Computed values

Formula & Space group & System & Functional & Result \\
\hline
orthorhombic B1 F1 H1 O4 V1 & P2$_1$2$_1$2$_1$ & - & r²SCAN+U+rVV10 & density 3.23 g/cm³; energy above competing phases 17 meV/atom \\
hexagonal Ga2 N4 Zn3 & P6$_3$/mmc & - & a fit to the RPA's screening (on r²SCAN's bands) & inverse range of the screening 1.36 Å⁻¹ \\
monoclinic dicobalt trioxide (Co$_2$O$_3$) & C2/c & - & r²SCAN+U+rVV10 & net moment 0.0 μB/atom \\
rhombohedral Nb3 S4 Se1 & R3m & - & DFT (r2SCAN) & density 5.15 g/cm³; energy above competing phases 1 meV/atom; cohesive energy 5.47 eV/atom; states at Fermi level 0.40 per eV per atom \\
tetragonal Ca1 Co1 Ru1 Si2 Y1 & P-4m2 & - & DFT (r2SCAN) & net moment 0.1 μB/atom \\
orthorhombic Co1 Nb1 Si2 & Pbam & elements: metals & DFT (r2SCAN) & energy of the cheapest swap of two unlike atoms 2.13 eV \\
monoclinic trihafnium tetranitride (Hf$_3$N$_4$) & P2/c & - & DFT (r2SCAN) & net moment 0.0 μB/atom \\
rhombohedral C1 Mg1 Sc2 & R-3m & - & DFT (r2SCAN) & shear modulus 23 GPa; Young's modulus 61 GPa \\
SrRuSi & P4/nmm & - & DFT-PBEsol & energy of formation -0.6 eV/atom \\
triclinic Ag$_{15}$Al$_7$Cm[BO$_3$(OH)](BO$_4$)$_7$ & P1 & - & DFT (r2SCAN) & shear modulus 44 GPa; Young's modulus 118 GPa \\
orthorhombic Ag1 Cs1 Hf1 Se3 & Cmcm & - & DFT (r2SCAN) & electronic permittivity by r2SCAN 7.40 \\
tetragonal indium antimonate (InSbO$_4$) & P4/m & - & r²SCAN, with faces that a learned potential relaxed and DFT didn't & formation energy of a 5 nm particle, from slabs that a learned potential relaxed and DFT didn't -1.503 eV per atom \\